| compound | case | theory | result |
|---|---|---|---|
| La,W-codoped polar orthorhombic ZrO₂ (Pca2₁) with 12.5% La and 6.25% W on the cation sites | stress-free, one quasi-random Zr26La4W2O64 cell | r2SCAN+rVV10 | mean Bader charge of La 2.16 e; mean Bader charge of Zr 2.68 e; mean Bader charge of W 3.10 e; mean Bader charge of O -1.32 e |
| oxygen-deficient monoclinic HfO₂ (P21/c) with La at a cation fraction of 12.5%, compensating vacancies at 3.12% of the oxygen positions and plane-by-plane dopant filling of contiguous cation planes normal to the polar cell's b axis | stress-free, Hf28La4O62 cell | r2SCAN+rVV10 | mean Bader charge of La 2.13 e; mean Bader charge of Hf 2.71 e; mean Bader charge of O -1.36 e |
| antipolar orthorhombic (Pbca) HfO₂ doped with 6.25 cat.% La, charge-compensated by oxygen vacancies on 1.56% of the O sites | clamped to the polar phase's (001) plane at +1% biaxial strain, in its own lowest orientation, one quasi-random Hf30La2O63 cell | r2SCAN+rVV10 | mean Bader charge of La 2.14 e; mean Bader charge of Hf 2.73 e; mean Bader charge of O -1.37 e |